Computed values

At the DFT (r2SCAN) level, tetragonal AgO shows a magnetic moment of 0.00 Bohr magnetons per atom.
According to the Bethe-Salpeter equation (on r²SCAN's bands), Ba$_2$NiPtO$_6$ [P$\bar{3}$m1] has a S$_1$ exciton binding energy (BSE) of 1.080 eV, an E(first bright exciton) − E(S$_1$) of 316 meV, a total oscillator strength f$_{tot}$ of the first bright exciton of 0.20 per nm³, an oscillator strength f of the lowest-energy bright exciton, maximized over light polarization of 0.3 per nm³ and a singlet–triplet exchange splitting of the lowest exciton of 368.1 meV.
At the DFT (r2SCAN) level, LiTi2Ga [Fm-3m] shows a formation energy from the elements of -0.18 eV/atom.
According to r²SCAN+rVV10, Ir$_2$BeB$_2$ [I4/mmm] has a magnetic moment of 0.00 Bohr magnetons per atom.
At the Boltzmann equation in r²SCAN level, Cd$_3$UO$_6$ [P2$_1$/c] (temperature: 300) shows a mean κ$_{lat}$ at room temperature obtained by solving the phonon Boltzmann equation with r2SCAN force constants of 1.59 W/m·K.
At the r²SCAN+rVV10 with independent particles and HSE06's gap, at 589 nm level, BaHgO$_2$ [R$\bar{3}$m] shows a birefringence at 589 nm (if below the direct band gap) of 0.324 and a real part of the refractive index at 589 nm (provided the direct gap exceeds the photon energy) of 1.95.
At the DFT (r2SCAN) level, Ca$_3$SbN [R$\bar{3}$m] shows a ρ of 3.60 g/cm^3, a formation energy with respect to competing phases of 34 meV/atom and an E$_{coh}$ of 3.98 eV/atom.
At the r²SCAN+rVV10 level, NaHg$_2$AlBr$_6$ [P1] shows a magnetic moment of 0.00 Bohr magnetons per atom.
At the DFT (r2SCAN) level, Rb$_4$MgI$_6$ [R$\bar{3}$c] shows a ρ of 3.78 g/cm^3, a formation energy with respect to competing phases of 4 meV/atom and an E$_{coh}$ of 2.71 eV/atom.
According to hybrid DFT (HSE06), α-Si$_3$N$_4$ [P31c] has a magnetic moment of 0.00 Bohr magnetons per atom.
According to r²SCAN+rVV10, RbWOCl$_5$ [P1] has a magnetic moment of 0.00 Bohr magnetons per atom.
At the DFT (r2SCAN) level, CsLuTe2 [R-3m] shows an electronic dielectric constant of 5.88, a lowest optic-mode frequency ω$_{opt}$,min of 50 cm-1, a highest zone-centre phonon wavenumber with the longitudinal-optical (LO) correction of 156 cm-1 and a cesium vibration frequency with the remaining atoms frozen of 57 cm-1.
At the r²SCAN+rVV10 level, LiLa$_2$Rh [Fm$\bar{3}$m] shows a magnetic moment of 0.00 Bohr magnetons per atom.
At the DFT (r2SCAN) level, K$_2$PbGeI$_6$ [Pc] shows a formation energy from the elements of -1.00 eV/atom.
According to DFT (r2SCAN), CaIrAs [P2$_1$3] has an intrinsic resistivity at 300 K of 43.8 μΩ cm.
According to the Bethe-Salpeter equation (on r²SCAN's bands), Cs$_2$GeCl$_6$ [Fm$\bar{3}$m] has a S$_1$ exciton binding energy (BSE) of 1.380 eV, an E(first bright exciton) − E(S$_1$) of 569 meV, a total oscillator strength f$_{tot}$ of the first bright exciton of 0.59 per nm³ and a singlet–triplet exchange splitting of the lowest exciton of 237.7 meV.
According to DD-r²SCANH with spin-orbit coupling, KYCdTe3 [Cmcm] has a computed bandgap energy of 2.36 eV.
According to r²SCANh, Na$_2$TlIrF$_6$ [R3] has a V/N of 14.6 Å³/atom.
According to r²SCAN+rVV10, ScAuSb2 [P-3m1] has a V/N of 24.0 Å³/atom.
According to the Bethe-Salpeter equation (on r²SCAN's bands), Rb$_2$ZnH$_4$ [Pnma] has a singlet–triplet exchange splitting of the lowest exciton of 275.0 meV, a S$_1$ exciton binding energy (BSE) of 0.962 eV, an E(first bright exciton) − E(S$_1$) of 85 meV and an energy spacing from the lowest singlet exciton (S$_1$) to the first nondark one of 52 meV.
According to DFT (r2SCAN), Ir4InSb12 [Im-3] has a V/N of 24.3 Å³/atom.
At the DFT (r2SCAN) level, Cr3Si-type Mo$_3$Si shows a ρ of 8.97 g/cm^3 and a DOS at the Fermi level of 0.42 per eV per atom. Measurements on it find a density of 8.97 g/cm³ (A15, X-ray).
According to r²SCAN+rVV10, TlGeSbTe$_3$ [P3m1] has a ρ of 6.98 g/cm^3, a formation energy with respect to competing phases of 19 meV/atom and an E$_{coh}$ of 2.95 eV/atom.
According to r²SCAN+rVV10, Ni$_4$Bi$_{13}$I$_6$ [Immm] has a ħω_p (largest principal component) of 4.08 eV and a difference between the maximum and minimum plasma frequencies of 3.59 eV.